Computed values

1. orthorhombic GeSi2O6 [C222]: DFT-PBE effective mass of electrons 0.55 m_e
2. InGa5N6 [R3], +1.6% biaxial strain in the (11-20) plane: GLLB-SC effective mass of electrons 0.14 m_e
3. monoclinic SiO2 [C2/c], [100] axis strained uniaxially by -1.5%: DFT-r2SCAN effective mass of electrons 0.54 m_e; vs measured: SiO2 (amorphous): electron mass = 0.5 m_e (film, tunnelling effective mass, thermally grown thin oxide, Fowler-Nordheim tunnelling)
4. trigonal In3GaSe4 [P3m1], [11-20] axis strained uniaxially by -1%: PBE+D3(BJ) effective mass of electrons 0.08 m_e
5. monoclinic GeSiO4 [P21/c]: DFT-PBEsol effective mass of electrons 0.35 m_e
6. trigonal La2ScAl3O9 [P-3m1], keeping the La2YAl3O9 lattice: DFT-r2SCAN effective mass of electrons 0.93 m_e
7. monoclinic Sc2Al3BN6 [Cm]: DFT (LDA) effective mass of electrons 1.33 m_e
8. triclinic Mg3Cd2ZnSe6 [P1], ordered, space group P1, 60% unlike pairs: DFT (LDA) effective mass of electrons 0.12 m_e